Computed values

[r²SCAN] monoclinic aluminum (space group Cm, monoclinic): net spin moment = 0.00 μ_B/atom
[r²SCAN] trigonal AgZn₂ScO₄ (space group P-3m1, trigonal): formation energy from the elements = -2.06 eV atom⁻¹
[r²SCANh] rhombohedral RbScTe₂ (space group R-3m, rhombohedral): formation energy from the elements = -1.51 eV atom⁻¹
[r²SCAN+rVV10] monoclinic Bi₂Cd₃OF₁₀ (space group C2, monoclinic): net spin moment = 0.00 μ_B/atom
[r²SCAN] trigonal Hf₉N₁₀H₂ (space group P-3m1, trigonal): calculated band-gap energy = 0.00 eV
[r²SCAN] tetragonal Y₄TaN₅ (space group I4, tetragonal): crystal density = 7.36 g/cm³, energy relative to competing phases = 63 meV atom⁻¹, cohesive energy Ec = 6.61 eV atom⁻¹, total DOS at the Fermi energy = 0.22 per eV per atom
[r²SCAN] orthorhombic ScCoSi₂ (space group Cmcm, orthorhombic): crystal density = 4.85 g/cm³, cohesive energy Ec = 5.20 eV atom⁻¹, total DOS at the Fermi energy = 0.232 per eV per atom
[r²SCAN] trigonal Ir₃ZnGa₂ (space group P-3m1, trigonal): crystal density = 15.82 g/cm³, energy relative to competing phases = -10 meV atom⁻¹, cohesive energy Ec = 5.20 eV atom⁻¹, total DOS at the Fermi energy = 0.17 per eV per atom
[the study of a defect (r²SCAN, against HSE06's band edges)] Cu4SnS4 (space group Pnma), interstitial H: defect formation energy at mid-gap under the most favorable growth conditions = 1.17 eV
[r²SCAN] orthorhombic V₃Mn₄Al (space group Pmmm, orthorhombic): modulus of rigidity = 84 GPa, tensile modulus = 196 GPa
[r²SCAN] monoclinic LiCuMgSiS₄ (space group P2₁, monoclinic): bulk modulus = 60 GPa
[r²SCAN] tetragonal barium tetrafluorostannate: ε∞ (r2SCAN) = 3.00
[r²SCAN] hexagonal K₂MgAuAs (space group P6₃/mmc, hexagonal): formation energy from the elements = -0.53 eV atom⁻¹
[r²SCAN] monoclinic copper metaborate (space group P2₁/c, monoclinic): crystal density = 3.84 g/cm³, energy relative to competing phases = 92 meV atom⁻¹, cohesive energy Ec = 5.95 eV atom⁻¹; vs expt.: CuB2O4 (tetragonal, I-42d): density 3.859 g/cm³
[r²SCAN] monoclinic CaMgZnP₂ (space group P2/m, monoclinic), (11-1) surface: surface energy = 0.60 J/m^2
[r²SCANh] tetragonal Ba₄AsTe₂Br (space group I4/mmm, tetragonal): calculated band-gap energy = 1.53 eV
[r²SCAN] monoclinic ScHf₅N₄ (space group C2/m, monoclinic), (401) surface: electron work function = 3.49 eV
[r²SCAN] Heusler Rh₂MnGe (space group Fm-3m, cubic): crystal density = 10.07 g/cm³, energy relative to competing phases = -15 meV atom⁻¹, cohesive energy Ec = 5.08 eV atom⁻¹, total DOS at the Fermi energy = 0.28 per eV per atom
[r²SCAN] monoclinic Sc₁₁ThN₁₂ (space group C2/m, monoclinic): modulus of rigidity = 146 GPa, tensile modulus = 354 GPa
[PBEsol] orthorhombic Cr₇C₅ (space group Pnma, orthorhombic): formation energy from the elements = -0.17 eV atom⁻¹
[r²SCAN] trigonal calcium perrhenate (space group P-3m1, trigonal): formation energy from the elements = -2.16 eV atom⁻¹
[PBE0] LiTl11Pa4F32 (space group Amm2): calculated band-gap energy = 5.10 eV
[r²SCAN] orthorhombic ZnAlAsTe (space group Pmn2₁, orthorhombic), (130) surface: ionization potential = 5.59 eV
[HSE06] monoclinic SrTiV₂O₈ (space group C2/m, monoclinic): calculated band-gap energy = 3.82 eV
[r²SCAN] triclinic Hf₄Zr₃SbO₁₆ (space group P1, triclinic): crystal density = 8.23 g/cm³, energy relative to competing phases = 58 meV atom⁻¹, cohesive energy Ec = 7.21 eV atom⁻¹
[HSE06] Tl3NbO4 (space group Pmn21): formation energy from the elements = -1.55 eV atom⁻¹
[r²SCAN] δ-yttrium disilicate (space group Pnma, orthorhombic): crystal density = 4.09 g/cm³, energy relative to competing phases = 5 meV atom⁻¹, cohesive energy Ec = 6.91 eV atom⁻¹; vs expt.: Y2Si2O7 (phase not stated): density 4.06 g/cm³
[RPBE] NaRhSn (space group P4/nmm), (100) surface: CO adsorption energy (RPBE) = -1.89 eV
[r²SCAN] Hf7Pd35Te12 (space group I4/mmm): net spin moment = 0.00 μ_B/atom
[r²SCAN] tetragonal Ir₄Hg₂Al₃ (space group I4/mmm, tetragonal): net spin moment = 0.00 μ_B/atom
[r²SCAN+rVV10] triclinic GdBi₁₅Te₁₅Se₁₆S (space group P1, triclinic), (100) surface: surface energy = 0.36 J/m^2
[PBEsol] orthorhombic Ti₈C₂N₅ (space group Immm, orthorhombic): modulus of rigidity = 176 GPa, tensile modulus = 431 GPa